DFT results

Within r2SCAN, the Ta$_\text{Cr}$ defect (site 1 of 2) in Cr$_{3}$Mn$_{3}$O$_{8}$ (C2/m) (1 in 6) (remark: not the ground state) is found to have a net spin moment of the cell of 45 μB and a largest spin moment on one atom of 4.307 μB.
A (110)-oriented surface of Ga$_{2}$GeTe (I$\bar{4}$2d) (12.6 Å film) was studied in WC (remark: doubtful: it includes the strain energy of another functional's geometry), where its surface energy equals 0.59 J/m2.
The (010) surface of Zr2NiSi2 (C2/m) (5.8 Å film) was studied in HSE06, where its work function equals 4.07 eV.
Co substituting for Pt in PtCu3 (Pm-3m) (1 in 8) was studied in r2SCAN, where its lattice constant a equals 3.674 Å, its mean distance from the doped site to its 12 nearest neighbours equals 2.564 Å and its change in volume per atom equals -0.773 %.
Within r²SCAN+D3(BJ), a neutral C-on-N antisite (site 1 of 3) in ZrNb3CN3 (P3m1) (32-atom cell) is found to have a density of states within about 0.4 eV of the Fermi level of 0.371 states/eV per atom.
The (001) surface of Y4PdNi (C2/c) (10.2 Å film) was studied in GAM, where its work function equals 2.94 eV.
A (11$\bar{2}$0)-oriented surface of GaAl$_{4}$AsSb$_{4}$ (R3m) (8.6 Å film) was studied in r2SCAN, where its mean distance to the nearest neighbour equals 2.591 Å, its distance between the film's outermost nuclei equals 7.171 Å and its shortest distance between two atoms equals 2.424 Å.
Within PBEsol, CsK$_{3}$Hf$_{4}$Te$_{8}$ (R3m) is found to have an energy of formation of -0.87 eV/atom.
The (0001) surface of CaMg3Cu3 (P63/m) (8.4 Å film) was studied in r²SCAN+D3(BJ)-ATM, where its surface energy equals 1.02 J/m2.
The (110) surface of FePt2Zn (P4/mmm) (5.9 Å film) was studied in HSE06 (remark: doubtful: it includes the strain energy of another functional's geometry), where its surface energy equals 1.80 J/m2.
A (10$\bar{1}$0) slab of Sc$_{3}$Ga (about 11 Å thick, with Fe for the outermost Sc) was studied in PBEsol, where its work function equals 4.04 eV.
In substituting for Cd in CuCd2GaTe4 (I-42m) (1 in 8) was studied in HSE06, where its computed widest gap near the Fermi level equals 1.073 eV and its computed gap between filled and empty levels equals 0.000 eV.
Within HSE06, a (001) slab of Ta$_{5}$Mo$_{2}$ (about 14 Å thick ({310} on the underlying cubic axes)) is found to have a work function of 3.72 eV.
HfZrC (P3m1) was studied in LDA, where its density of states within about 0.4 eV of the Fermi level equals 0.804 states/eV per atom.
Al$_{7}$InB$_{2}$N$_{4}$As$_{6}$ (Pm) was studied in SevenNet-0 (machine-learned potential) (remark: doubtful: it relaxed to a cell whose proportions differ from the given one's by over 8%), where its bulk modulus equals 44 GPa.
A (010)-oriented surface of MgBi$_{2}$O$_{4}$ (C2/m) (6.7 Å film) was studied in HSEsol, where its ionization energy equals 6.10 eV.
Within PBEsol+D3, the Au$_\text{Cu}$ defect in SrCuGe (P2$_{1}$3) (1 in 8) (remark: doubtful: the average over energy may be far from the value at the Fermi level itself, and can even change the other way) is found to have a density of states within about 0.4 eV of the Fermi level of 0.473 states/eV per atom.
When TiS2 (P-3m1) is measured, the optical gap is 0.7 eV (C6 (CdI2 type), 298 K, near-stoichiometric, slightly Ti-rich). 1T-TiS2 (P-3m1) was studied in Hartree-Fock, where its computed widest gap near the Fermi level equals 6.830 eV and its computed gap between filled and empty levels equals 6.830 eV.
Within rMS-RPBEl, a (100)-oriented surface of Li$_{4}$OBr$_{2}$ (I4/mmm) (5.8 Å film) (remark: doubtful: it includes the strain energy of another functional's geometry) is found to have a surface energy of 0.28 J/m2.
In the lab, SrSe (Fm-3m) shows an electronic permittivity of 4.9 (rock-salt) and a refractive index of 2.252 (at 540 nm). Within PBEsol, rock-salt SrSe (Fm-3m) is found to have a mean electronic relative permittivity of 5.413, a long-wavelength refractive index (mean over directions) of 2.326 and a birefringence (extraordinary less ordinary index) of 0.000.
Within HSE06, Sc$_{3}$AsTe$_{3}$ (P2$_{1}$/m) is found to have a density of states within about 0.4 eV of the Fermi level of 0.095 states/eV per atom.
Nb$_{2}$Co$_{2}$Al (C2/m) was studied in PBEsol, where its volume equals 14.0 Å³/atom.
The N$_\text{O}$ defect (site 3 of 6) in Mg$_{3}$InAlO$_{6}$ (R3m) (1 in 18) was studied in r2SCAN, where its lattice constant a equals 3.281 Å, its lattice constant c equals 40.57 Å, its mean distance from the doped site to its 3 nearest neighbours equals 1.913 Å and its change in volume per atom equals 0.550 %.
A (110)-oriented surface of ZrRuNiIn (F$\bar{4}$3m) (6.7 Å film) was studied in HSE06 (remark: doubtful: it includes the strain energy of another functional's geometry), where its surface energy equals 1.67 J/m2.
Within r2SCAN, Co substituting for Ge in ZnGeO3 (Pnma) (1 in 8) is found to have a lattice constant a of 5.080 Å, a lattice constant b of 7.330 Å and a lattice constant c of 5.002 Å.
Within LDA, the Sb$_\text{Ge}$ defect in Ba$_{4}$GeP (Fddd) (1 in 4) (remark: doubtful: it includes the strain energy of another functional's geometry) is found to have a substitution energy of -0.62 eV.
Within HSE06, a (100)-oriented surface of AuCu$_{5}$ (Cmmm) (7.3 Å film) is found to have a computed band gap of 0.00 eV.
Within OFR2, Ni$_{2}$AuInSb (P3m1) is found to have a density of states within about 0.4 eV of the Fermi level of 0.451 states/eV per atom.
Within PBEsol, the I$_\text{Te}$ defect in Sc$_{6}$CrTe$_{2}$ (P$\bar{6}$2m) (1 in 6) is found to have a density of states within about 0.4 eV of the Fermi level of 0.817 states/eV per atom.
Within r2SCAN, TiSi$_{3}$O$_{8}$ (Immm) is found to have an elastic Debye temperature of 1058 K.
In experiments on HgS (cinnabar, P3121), the formation enthalpy is -13.9 kcal/mol, or -0.301 eV/atom (red form). Within rev-vdW-DF2, HgS (Pnma) is found to have an energy of formation of -0.17 eV/atom.
Within PBEsol, a (110)-oriented surface of AgBiSF$_{2}$ (Cmcm) (11.0 Å film) (remark: doubtful: the cells may differ in a second way, such as a distortion that only some of them made, so their differences needn't come from the stated change) is found to have a surface energy of 0.25 J/m2.